Simulation summary

With scalar-relativistic CCSD(T), we obtain for an isolated neutral Y–I atom pair (lowest electronic state found, relative to the separate atoms) (remark: not checked against measurements) an interaction energy (0.4 Å apart) of 5607.0 eV, an interaction energy (0.45 Å apart) of 4008.4 eV, an interaction energy (0.5 Å apart) of 2977.0 eV, an interaction energy (0.6 Å apart) of 1732.0 eV, an interaction energy (0.7 Å apart) of 1027.1 eV and an interaction energy (0.8 Å apart) of 621.1 eV.

Calculations on an isolated neutral Y–Hg atom pair (lowest electronic state found, relative to the separate atoms) with scalar-relativistic CCSD(T) (remark: not checked against measurements) yield an interaction energy (3 Å apart) of -0.073 eV.

With scalar-relativistic ωB97M-V, we obtain for an isolated neutral Na–Br atom pair (lowest electronic state found, relative to the separate atoms) (remark: not checked against measurements) an interaction energy (1.8 Å apart) of 0.096 eV and an interaction energy (2 Å apart) of -2.294 eV.

Calculations on an isolated neutral K–Cr atom pair (lowest electronic state found, relative to the separate atoms) with scalar-relativistic ωB97M-V (remark: not checked against measurements) yield an interaction energy (0.5 Å apart) of 910.1 eV, an interaction energy (0.6 Å apart) of 533.1 eV, an interaction energy (0.7 Å apart) of 306.0 eV, an interaction energy (0.8 Å apart) of 179.8 eV, an interaction energy (0.9 Å apart) of 114.1 eV and an interaction energy (1 Å apart) of 76.38 eV.

Calculations on an isolated system of two neutral lithium atoms (lowest electronic state found, relative to the separate atoms) with scalar-relativistic r²SCAN (remark: not checked against measurements) yield an interaction energy (2 Å apart) of -0.085 eV and an interaction energy (2.2 Å apart) of -0.465 eV.

With scalar-relativistic MP2, we obtain for an isolated pair of neutral N and Ge atoms (lowest electronic state found, relative to the separate atoms) (remark: not checked against measurements) an interaction energy (0.125 Å apart) of 10634.6 eV, an interaction energy (0.15 Å apart) of 7655.1 eV, an interaction energy (0.2 Å apart) of 4348.4 eV, an interaction energy (0.25 Å apart) of 2732.5 eV, an interaction energy (0.3 Å apart) of 1853.8 eV and an interaction energy (0.35 Å apart) of 1284.7 eV.

Calculations on an isolated pair of neutral Ne and Br atoms (lowest electronic state found, relative to the separate atoms) with scalar-relativistic MP2 (remark: not checked against measurements) yield an interaction energy (0.15 Å apart) of 11564.1 eV, an interaction energy (0.2 Å apart) of 6734.2 eV, an interaction energy (0.25 Å apart) of 4286.4 eV, an interaction energy (0.3 Å apart) of 2816.1 eV, an interaction energy (0.35 Å apart) of 1914.1 eV and an interaction energy (0.4 Å apart) of 1343.5 eV.

With scalar-relativistic Hartree-Fock, we obtain for an isolated neutral S–Lu atom pair (lowest electronic state found, relative to the separate atoms) (remark: not checked against measurements) an interaction energy (0.25 Å apart) of 10553.3 eV, an interaction energy (0.3 Å apart) of 6696.2 eV, an interaction energy (0.35 Å apart) of 4473.3 eV, an interaction energy (0.4 Å apart) of 3103.9 eV, an interaction energy (0.45 Å apart) of 2201.9 eV and an interaction energy (0.5 Å apart) of 1581.8 eV.

With scalar-relativistic Hartree-Fock, we obtain for an isolated neutral Rb–Ir atom pair (lowest electronic state found, relative to the separate atoms) (remark: not checked against measurements) an interaction energy (0.8 Å apart) of 614.9 eV, an interaction energy (0.9 Å apart) of 378.1 eV and an interaction energy (1 Å apart) of 234.7 eV.

Calculations on an isolated neutral Zr–Cs atom pair (lowest electronic state found, relative to the separate atoms) with scalar-relativistic r²SCAN (remark: not checked against measurements; r2SCAN's free Zr atom has a configuration that isn't the lowest in CCSD(T)) yield an interaction energy (1.8 Å apart) of 14.38 eV, an interaction energy (2 Å apart) of 6.446 eV, an interaction energy (2.2 Å apart) of 2.665 eV, an interaction energy (2.4 Å apart) of 0.939 eV, an interaction energy (2.6 Å apart) of 0.120 eV and an interaction energy (2.8 Å apart) of -0.288 eV.

Calculations on an isolated neutral Ba–Hg atom pair (lowest electronic state found, relative to the separate atoms) with scalar-relativistic CCSD(T) (remark: not checked against measurements) yield an interaction energy (1.1 Å apart) of 239.3 eV, an interaction energy (1.2 Å apart) of 156.3 eV, an interaction energy (1.3 Å apart) of 104.1 eV, an interaction energy (1.4 Å apart) of 70.58 eV, an interaction energy (1.5 Å apart) of 48.58 eV and an interaction energy (1.6 Å apart) of 33.90 eV.

Calculations on an isolated pair of neutral Cl and Lu atoms (lowest electronic state found, relative to the separate atoms) with scalar-relativistic PBE0 (remark: not checked against measurements) yield an interaction energy (0.7 Å apart) of 524.9 eV, an interaction energy (0.8 Å apart) of 323.5 eV, an interaction energy (0.9 Å apart) of 201.9 eV, an interaction energy (1 Å apart) of 127.5 eV, an interaction energy (1.1 Å apart) of 82.52 eV and an interaction energy (1.2 Å apart) of 54.45 eV.

Calculations on an isolated pair of neutral F and K atoms (lowest electronic state found, relative to the separate atoms) with scalar-relativistic CCSD(T) (remark: not checked against measurements) yield an interaction energy (0.125 Å apart) of 8775.2 eV, an interaction energy (0.15 Å apart) of 6461.7 eV, an interaction energy (0.2 Å apart) of 3791.3 eV, an interaction energy (0.25 Å apart) of 2378.8 eV, an interaction energy (0.3 Å apart) of 1581.6 eV and an interaction energy (0.35 Å apart) of 1109.1 eV.

Calculations on an isolated neutral Ca–Cs atom pair (lowest electronic state found, relative to the separate atoms) with scalar-relativistic ωB97M-V (remark: not checked against measurements) yield an interaction energy (1.2 Å apart) of 96.18 eV, an interaction energy (1.3 Å apart) of 69.51 eV, an interaction energy (1.4 Å apart) of 50.72 eV, an interaction energy (1.5 Å apart) of 36.93 eV, an interaction energy (1.6 Å apart) of 27.22 eV and an interaction energy (1.8 Å apart) of 15.08 eV.

With scalar-relativistic MP2, we obtain for an isolated neutral Cr–Tc atom pair (lowest electronic state found, relative to the separate atoms) (remark: not checked against measurements; less sure, as one determinant describes the pair poorly; far from CCSD(T), as second order isn't enough) an interaction energy (1.4 Å apart) of 0.054 eV and an interaction energy (1.5 Å apart) of -3.753 eV.

Calculations on an isolated neutral S–W atom pair (lowest electronic state found, relative to the separate atoms) with scalar-relativistic CCSD(T) (remark: not checked against measurements) yield an interaction energy (0.45 Å apart) of 2277.4 eV, an interaction energy (0.5 Å apart) of 1632.2 eV, an interaction energy (0.6 Å apart) of 892.2 eV, an interaction energy (0.7 Å apart) of 526.9 eV and an interaction energy (0.8 Å apart) of 323.4 eV.